First-principles data

Compound	System	Functional	Remark	Result	expt.
Cl_i at the CoSi2(001)/Si0.5Ge0.5(001) interface	1.62 × 10¹⁴ atoms per square centimeter	r2SCAN meta-GGA	the contact is strongly strained; a lone dopant may differ; an idealized interface; this method failed its lab check	E_rel of an interstitial in the Si0.5Ge0.5 interior vs. the main interface site 1.33 eV; energy of the interstitial configuration at the interface, measured from the primary interface site 0.00 eV; E_rel of an interstitial in the CoSi2 interior vs. the main interface site 2.50 eV	-
LuTi/amorphous HfO2	-	r²SCAN with HSE06 band edges	a learned potential made the glass; doubtful	Φ_Bp 4.571 eV	-
Ta2N(0001) (P-31m)/ThSiO4(110) (I41/amd) contact	-	r²SCAN+rVV10 with HSE06 band edges	this method failed a lab check: a barrier's change between two metals on one substrate	Φ_Bn 1.97 eV; Φ_Bp 4.83 eV	-
ScAlN2(010) (Pmc21) [wurtzite (10-10)] on a CaO(100) (Fm-3m) substrate	-	r²SCAN+rVV10	-	ideal work of separation (W_sep) 1.40 J/m2; shortest nearest-neighbor distance across the interface 2.16 Å; interface dipole 0.83 eV	-
TiRu(100) (Pm-3m) on a PbF4(001) (I4/mmm) substrate	-	r²SCAN+rVV10	this method failed a lab check: work of separation	ideal work of separation (W_sep) 7.85 J/m2	-
junction between GaAs and AlAs on a (001) GaAs substrate	-	HSE06+SOC	-	band offset CBM(second layer) − CBM(first layer) 0.080 eV; band offset VBM(first layer) − VBM(second layer) 0.587 eV; calculated band gap E_g of the first layer 1.304 eV; calculated band gap E_g of the second layer 1.971 eV	the interface of AlAs with GaAs: valence band offset 0.55 eV (GaAs's edge is the higher, approximate, (001) superlattice, photoluminescence); the interface of GaAs with AlAs: conduction band offset 0.29 eV (AlAs's edge is the higher, 300 K)
ZnSe(110) (F-43m)/BaMgF4(010) (Cmc21) heterojunction	-	r²SCAN+rVV10 with HSE06 band edges	-	band offset VBM(film) − VBM(substrate) 4.99 eV; band offset CBM(film) − CBM(substrate) -2.13 eV	-
junction between Ba0.5Sr0.5ZrO3 and KNbO3 on a (001) PrScO3 substrate	-	a dielectric-dependent hybrid+SOC	this method failed a lab check: barrier for electrons	band offset CBM(second layer) − CBM(first layer) -2.277 eV	-